Simulation summary

PBEsol on HSE06 bands + spin-orbit coupling predicts that Si2GeSn in Fmm2 has a directionally averaged electron mobility at 300 K of 4491 cm²/Vs, a μe along the stress axis at 300 K of 6450 cm²/Vs, an average electron mobility perpendicular to the stress at 300 K of 3512 cm²/Vs, a μh (300 K, directional average) of 2746 cm²/Vs, a longitudinal hole mobility μh (along the stress, T = 300 K) of 1914 cm²/Vs and a 300 K mobility of holes averaged over directions perpendicular to the stress of 3162 cm²/Vs.
DFT-HSE06 predicts that Ba2SrAs2 in P-3m1 (+1.5% biaxial strain in the (0001) plane, other dimensions held) has a lowest zone-center optical phonon frequency (negative if imaginary) of 70.46 cm⁻¹.